DFT results

spin-polarized r2SCAN+rVV10 on geometries relaxed without spin run on a shorted capacitor of polar (Pca21) HfO2 (001) between Ti-ended TiN(111) electrodes, 8 cation planes thick, rock-salt TiN strained to fit the film, abrupt single-domain model, polarization counted from cubic fluorite, with 1/2 O added for each outermost cation at its top interface, polarized toward the top interface (remark: not checked against measurements; includes any change in the interface's reconstruction) finished: energy change from the stoichiometric interface (relative to O2 at 0 K, uncorrected) = -5.71 eV per O added
r2SCAN+rVV10 run on a shorted capacitor of wurtzite Al0.67Sc0.33N (0001) between Mo(110) electrodes, 8 cation planes thick, ordered alloy with zigzag chains of the rarer cation, bcc Mo strained to fit the film, single domain, with 1/3 O added for each outermost cation at its top interface, polarized away from the top interface (remark: not checked against measurements; an interface reacted; includes any change in the interface's reconstruction) finished: energy change from the stoichiometric interface (relative to O2 at 0 K, uncorrected) = -3.46 eV per O added
RPBE on r2SCAN+rVV10 geometries run on a shorted capacitor of wurtzite AlN (0001) between Pt(111) electrodes, 8 cation planes thick, fcc Pt strained to fit the film, single domain, with 1/3 O added for each outermost cation at its top interface, polarized away from the top interface (remark: not checked against measurements; an electrode reconstructed; an interface reacted; an electrode reconstructed in the reference capacitor; includes any change in the interface's reconstruction) finished: energy change from the stoichiometric interface (relative to O2 at 0 K, uncorrected) = -2.31 eV per O added